DFT results

[HSE06 on r2SCAN geometries] amorphous InGaZnO4 of low density (5.53 g/cm³), In atom (with a share of the trapped electrons; neighbours O at 2.07, 2.21, 2.29 and 2.32 Å; nearest metal Zn at 2.80 Å; 1.55 Å from the defect) at an O vacancy (charge 0; the missing O was bonded to 2 In and 2 Zn; nearest metals In at 1.6 Å, In at 1.9 Å, Zn at 2.4 Å, Zn at 3.1 Å and Ga at 3.6 Å) (remark: such values missed their lab check, which had only other elements; a learned potential made the glass): ¹¹⁵In nuclear quadrupole coupling constant (C_Q) = -305 MHz, asymmetry parameter of the nuclear quadrupole interaction = 0.41